DFT results

According to r2SCAN meta-GGA, AgBaO3 (silver barium oxide) (space group #221) has a relative contribution of oxygen p orbitals to the density of states at the Fermi energy of 87 %.
At the DFT (PBEsol) level, AgPdO3 (silver palladium oxide) (space group #65) shows a relative contribution of oxygen p orbitals to the density of states at the Fermi energy of 55 %.
At the r2SCAN meta-GGA level, Ra2AgO4 (space group I4/mmm) shows a relative contribution of oxygen p orbitals to the density of states at the Fermi energy of 71 %.
According to r2SCAN meta-GGA, Ag3Pd5O12 (silver palladium oxide) (space group #71) has a relative contribution of oxygen p orbitals to the density of states at the Fermi energy of 51 %.